## Si dangling bond back-bonded to three Si atoms near the SiO2/Si(001) interface (model 3), 0.8 Å into the Si from interface 2, total charge +1, reaction: Si-H + H on an anion → bare Si + H2
HSE06 results
remark: one path at one site in one model; the H2 is bound to the site; this method missed its lab check
back-reaction barrier, Eb,rev: 0.25 eV